At the DFT-r2SCAN level, LaNi₈P₂ (space group C2/m) shows a colour CIELAB (L*) of 80, a colour CIELAB (a*) of 0.00, a colour CIELAB (b*) of 5 and a colour CIELAB (C*) of 5.

According to DFT-r2SCAN, cubic Ba₂BiTaO₆ has a bulk over shear modulus of 2.27, a longitudinal sound speed of 5.30 km/s, a transverse sound speed of 2.79 km/s, a mean sound speed of 3.12 km/s, a Debye temperature of 370 K and a minimum lattice thermal conductivity of 0.96 W/(m K).